Ag2CuSbS4 (I-42m)
functional: WC
compression modulus: 67 GPa

AlInCu2O4 (C2/m, #12)
functional: PBEsol
compression modulus: 154 GPa

LaTeF (P-6m2, #187)
functional: PBEsol
compression modulus: 77 GPa

Rb2HSeI (P21/m, #11)
functional: PET-OMAD-S+D3(BJ) (machine-learned potential)
remark: doubtful: it relaxed to a cell whose proportions differ from the given one's by over 8%
compression modulus: 12 GPa

CuCo2Pt6W3 (Cmmm, #65)
functional: EAM (force field)
compression modulus: 198 GPa

SnIn7Au4 (P-43m, #215)
functional: PBEsol
compression modulus: 71 GPa

Al3Cd3Sb2AsSe3 (Cm, #8)
functional: PET-MAD-S 1.6 (machine-learned potential)
compression modulus: 52 GPa

NbBiSr2O6 (R-3, #148)
functional: PBEsol
compression modulus: 129 GPa

WYMgBaO6 (Cm, #8)
functional: HSE06
compression modulus: 144 GPa

PtPd2V (P4/mmm, #123)
functional: SevenNet-l3i5 (machine-learned potential)
compression modulus: 197 GPa

Sn3Sb2Se6 (P-31m, #162)
functional: LDA
compression modulus: 45 GPa

LaGa2Sb (P4/mmm)
functional: PBEsol
compression modulus: 65 GPa

TaYO4 (Cmc21, #36)
functional: SevenNet-l3i5 (machine-learned potential)
compression modulus: 105 GPa

Zn4CdSeTe4 (R3m, #160)
functional: PBEsol
compression modulus: 50 GPa

Nb2AlLuO8 (Cm, #8)
functional: PBEsol
compression modulus: 159 GPa

TaAsO5 (P4/nmm, #129)
functional: PBEsol
compression modulus: 138 GPa